Computed values

At the ωB97M-V//ωB97X-D3(BJ) level, the gas-phase dissociative ionization e⁻ + Y(OAc)3 → Y(OAc)2⁺ + OAc + 2 e⁻ (remark: not checked against measurements) shows a thermochemical threshold Eth(0 K) of 11.37 eV. At the LAK on r2SCAN geometries level, an O atom (neighbours In at 2.07 Å (which has 5 O), In at 2.08 Å (5 O), In at 2.11 Å (5 O); 2.34 Å from the defect) at interstitial H (charge -1; as H on metal; nearest metals In at 1.8 Å, In at 2.1 Å, In at 2.3 Å, In at 2.8 Å and In at 3.5 Å) in amorphous In-Ga oxide (In:Ga = 3:1) (remark: such values missed their lab check; a learned potential made the glass; usually not the lowest form at this charge) shows a C_Q(¹⁷O) of 5.68 MHz and a quadrupolar asymmetry of 0.40. At the hybrid DFT (HSE06) level, Sb replacing La (SbLa) in A-La2O3 (net spin 1 μB at charge -1 and 0 μB at charge -2, in a metastable form at charge -2) (remark: one charge is never the lowest (negative U); such energies were too low in their lab check) shows a vertical photoluminescence energy for electron capture at charge -1 of 0.22 eV and a vertical electron photoionization energy of the defect in charge state -2 of 2.70 eV. According to hybrid DFT (HSE06), the C self-interstitial (C_i) in 3C-SiC in F-43m, cubic (net spin 0 μB at charge +2 and 1 μB at charge +1) has a (+2/+1) thermodynamic transition level above the valence band edge of 1.06 eV and a (+2/+1) thermodynamic transition level below the conduction band edge of 1.17 eV. According to r2SCAN+rVV10, a single Ne atom on free-standing single-layer 1H-MoSe2 with a monovacancy in the upper Se plane (in its well within the opening) (remark: new bonds form within the sheet) has an out-of-plane height above the sheet mid-plane of 2.63 Å, a lateral separation from the defect centre of 0.28 Å, a Bader charge q on the Ne atom of -0.02 e, a minimum guest-to-sheet neon–selenium distance r_min of 3.54 Å, a minimum guest-to-sheet neon–molybdenum distance r_min of 3.92 Å and an opening enlargement, mean lateral displacement of the nearest Se atoms away from the guest of 0.14 Å. At the DFT (LDA) level, magnesium and tantalum co-doped AlN, hexagonal BN-like polymorph with planarity enforced, 25% and 12.5% of cation sites respectively (clamped to the wurtzite phase's (0001) plane at -3% biaxial strain, one quasi-random Al30Mg12Ta6N48 cell) (remark: not checked against measurements) shows a lattice parameter a of 3.105 Å and a unit-cell dimension along the c axis of 4.581 Å. At the DFT (r2SCAN) level, Lu on Hf's site next to W on Hf's site in monoclinic HfO2 in P21/c (in its lowest form at each charge) (remark: not checked against measurements) shows a (0/-1) thermodynamic transition level above the valence band edge of 3.03 eV, a pressure coefficient of ε(0/-1) − EV of 18 meV/GPa and a pressure derivative of the (0/-1) level depth below the conduction-band minimum of -12 meV/GPa. At the optB86b-vdW on r2SCAN geometries level, Ge migration by the vacancy mechanism in IrO2 in P42/mnm (on Ir's site, paired with a vacancy of Ir) (remark: the same calculation in r2SCAN missed its lab check) shows a diffusion activation energy at constant vacancy concentration of 4.55 eV. According to DFT (r2SCAN), a Ga atom (bonded to 4 O; 3.48 Å from the defect) at an O vacancy holding one H (charge -1; as H on metal; the missing O was bonded to 3 Ga; nearest metals Ga at 1.6 Å, Ga at 1.7 Å, Ga at 2.2 Å, Ga at 3.2 Å and Ga at 3.3 Å) in amorphous gallium-zinc oxide (5:1 Ga:Zn) (remark: not checked against measurements; a learned potential made the glass; metals trap two of the electrons; without the cell's charged background, about 0.2 eV higher per unit of positive charge; with the core hole its sign may differ) has an initial-state Ga 1s core-level binding energy shift relative to the Ga average in the defect-free film of 0.16 eV and a ΔEB(Ga 1s, initial state) with respect to the same site in the defect-free cell of -0.09 eV. At the r2SCAN on r2SCAN+rVV10 geometries level, the reaction Al-O + H2 → Al-H + H-O of one molecule with one Al-O bond in amorphous Al2SiO5 (at one 1.87 Å bond picked as typical, with the attacked Al bonded to 5 O, and the leaving O to 4 Al at angles of 84°, 123° and 138° to the bond) (remark: not checked against measurements; a learned potential made the glass; the search is unsure in glasses with a metal) shows a ΔE(free molecule + empty glass → pre-reaction complex) of 0.35 eV. According to HISS, a substitutional Pt dopant (PtC) in cubic diamond (C) (net spin 3 μB at charge -1 and 2 μB at charge -2) (remark: such values missed their lab check) has a vertical electron photoionization energy of the defect in charge state -2 of 0.49 eV, a vertical photoluminescence energy for hole capture at charge -2 of 5.53 eV and a vertical photoionisation energy for hole release from charge state -1 of 5.98 eV. According to r2SCAN+rVV10//rev-vdW-DF2, the reaction NiCp(NO)* → Ni(Cp)* + NO* on Al-terminated NiAl(100) (remark: this method puts whole depositions too far uphill; an adsorbate's ring lies on the surface, and has nearly left its metal) has a ΔrE for separately adsorbed species of -1.72 eV. According to r2SCAN ΔSCF on r2SCAN+rVV10 geometries, a Si atom (in I2Si; bonded to 2 I, and to 2 O of the surface) of the adsorbed product of the step O-H* + O-SiI3* → (O)2SiI2* + HI (earlier: SiI4 binds at O-H and loses I as HI) on amorphous SiO2 with 4.1 OH groups/nm² (coverage 0.69 per nm²) (remark: its lab check passed, but had no case like this; one small patch, and a learned potential made the glass; the surface is metastable, as it has a lower form; the product may have lower forms) has a Si 2p3/2 binding energy (referenced to the vacuum level of the adsorbate-free surface, calibrated to one measured line) of 108.86 eV, a Si 2p3/2 CLS relative to the substrate component of 0.00 eV, an initial-state component of the Si 2p3/2 binding energy shift with respect to the substrate line of 0.70 eV and a final-state (screening) contribution to the Si 2p3/2 binding energy shift from the substrate line of -0.70 eV. According to DFT (r2SCAN), an O atom (bonded to 2 Ga and 1 Zn; 2.80 Å from the defect) at an O vacancy holding one H (charge -1; as H on metal; the missing O was bonded to 2 In, 1 Ga and 1 Zn; nearest metals Zn at 1.9 Å, In at 2.3 Å, In at 2.3 Å, Ga at 2.5 Å and In at 3.4 Å) in amorphous In-Ga-Zn oxide (In:Ga:Zn = 1:2:1) (remark: such values missed their lab check; a learned potential made the glass; it may ionize in a larger cell; metals trap two of the electrons, and in HSE06 such forms are almost never as stable as charge +1) has a C_Q(¹⁷O) of 6.04 MHz and a quadrupolar asymmetry of 0.45. At the BEEF-vdW on rev-vdW-DF2 geometries level, an ordered monolayer of the sulfonic acid C12H26O3S (R-SO3H → RSO3* + H*, R = dodecyl, H* on a surface anion) on bare (100)-oriented MgO surface (remark: not checked against measurements; a small difference, which magnifies errors) shows an energy change per molecule added on taking the packing density from 3.25 to 3.79 per nm² (negative if energy is released) of 0.4 eV and an energy change per molecule added on taking the packing density from 3.79 to 4.55 per nm² (negative if energy is released) of -3.5 eV. At the DFT (r2SCAN) level, Al on Ti's site next to interstitial H in tetragonal SrTiO3 in I4/mcm (charge 0, C1 but nearly Cs symmetry, local vibrational mode: the highest of 3, mainly a stretch of O-H) (remark: the perfect host has unstable modes in r2SCAN) shows a KE(defect H)/KE(mode) of 0.94, a normalized kinetic energy distribution (KED) weight in the mode for a neighboring O atom 0.97 Å away from the defect's H of 0.06 and an angle between the c axis and the displacement of the defect H atom of 81 deg. At the HSE06//r2SCAN+rVV10 level, Ge(110), with one H on each top Ge atom (1.36 nm² cell) shows a highest occupied energy level in the top half of the slab with respect to vacuum of -4.59 eV and a CBM of the slab's upper half vs. vacuum of -3.19 eV. At the HSE06 on r2SCAN geometries level, an O atom (bonded to 1 In, 2 Ga and 1 Zn; 3.13 Å from the defect) at an O vacancy holding one H (charge +1; as H on metal; the missing O was bonded to 1 In and 2 Ga; nearest metals Ga at 1.6 Å, In at 2.5 Å, Ga at 2.8 Å, Ga at 2.8 Å and In at 3.2 Å) in amorphous indium gallium zinc oxide with an atomic ratio of In:Ga:Zn = 2:3:1 (remark: such values missed their lab check; a learned potential made the glass; includes a lasting rearrangement of the glass) shows a C_Q(¹⁷O) of 3.03 MHz. According to DFT (r2SCAN), a Ga atom (bonded to 5 O; 3.51 Å from the defect) at interstitial H (charge -1; as H on metal; nearest metals Ga at 1.7 Å, In at 1.9 Å, In at 2.3 Å, Zn at 3.2 Å and Ga at 3.5 Å) in amorphous indium gallium zinc oxide with an atomic ratio of In:Ga:Zn = 3:1:2 (remark: not checked against measurements; a learned potential made the glass; usually not the lowest form at this charge; without the cell's charged background, about 0.2 eV higher per unit of positive charge; with the core hole its sign may differ) has an initial-state Ga 1s core-level binding energy shift relative to the Ga average in the defect-free film of -0.27 eV and a ΔEB(Ga 1s, initial state) with respect to the same site in the defect-free cell of 0.03 eV. According to optB88-vdW//rev-vdW-DF2, the reaction SiH3CH3* → SiH2CH3* + H* on Ni/Si-terminated NiSi(111) precovered with 1.7 CH2CHCH2 per nm² (1.16 nm² cell) (remark: the same calculation in rev-vdW-DF2 missed its lab check on clean surfaces' barriers) has an activation energy from the adsorbed reactant of 0.15 eV, a transition-state energy relative to the separately adsorbed products of 1.34 eV, an apparent activation energy relative to the gas-phase reactant of -0.26 eV and a coverage-induced shift of the transition-state energy from its clean-surface value, both relative to the gas phase of -0.13 eV. At the r2SCAN+rVV10 level, a free-standing (211) film of 5 cation layers cut from antipolar orthorhombic (Pbca) Hf0.5Zr0.5O2 (indexed on a 10.0 × 5.2 × 5.1 Å cell, Hf and Zr in alternate planes, with 4 × (O replaced by 2 F) on each face per 90 Å² cell) (remark: not checked against measurements) shows a CN_eff (cation layer 1 from the higher-E_vac side) of 6.4, a CN_eff (cation layer 2 from the higher-E_vac side) of 6.8, a CN_eff (cation layer 3 from the higher-E_vac side) of 6.8, a CN_eff (cation layer 4 from the higher-E_vac side) of 6.8 and a CN_eff (cation layer 5 from the higher-E_vac side) of 6.4. According to r2SCAN+rVV10 on rescaled r2SCAN geometries, S bound to the C vacancy in cubic TiC in Fm-3m, cubic (S next to 6 Ti) (remark: not checked against measurements; the lowest interstitial has a host atom off its site, which may take a high barrier to reach; in the undisturbed crystal it would dissolve less, bind to vacancies much more strongly and perhaps move faster) has a binding energy Eb between the vacancy and the S interstitial (zero-point vibrations omitted, positive if binding is favourable) of 4.33 eV and a trapping energy of interstitial sulfur at the vacancy (positive if trapping is favourable, including r2SCAN zero-point energy) of 4.33 eV. At the DFT (r2SCAN) level, O bound to the N vacancy in tetragonal Ta4N5 in I4/m, tetragonal (the lowest of the inequivalent N sites, O next to 5 Ta and 1 N, including the vacancy's formation, O taken from H2O with release of H2, removed N referred to the pure element) (remark: not checked against measurements) shows a solution energy without ZPE correction of 1.02 eV and a ZPE-corrected solution energy of 0.79 eV. At the r2SCAN ΔSCF level, Ir replacing Ti (IrTi) in rutile (TiO2) (charge -1, atom: O with 2 Ti at 1.93 Å and 1 Ir at 2.00 Å, 2.0 Å from the defect) (remark: such values missed their lab check) shows a ΔBE(O 1s) vs. defect-free bulk of 0.31 eV, an initial-state contribution to the O 1s core-level shift relative to the perfect crystal of 0.36 eV and a screening contribution to the O 1s binding-energy shift with respect to the pristine crystal of -0.05 eV.